- 4H-SiC, Rh(Si) defect, 4H polytype, charge -1, spin 1, on the hexagonal site of Si, about Cs symmetry, nucleus: Si with 4 C at 1.84 to 1.90 Å, 3.1 Å from the atom with the most spin, mean of 2 alike: DD-PBE0 on HSE06 geometries (remark: the ground state is unsure; the isotropic part lacks core polarization) isotropic ²⁹Si hyperfine parameter A_iso -11.5 MHz, ²⁹Si dipolar hyperfine coupling T (A∥ = a_iso + 2T) -0.58 MHz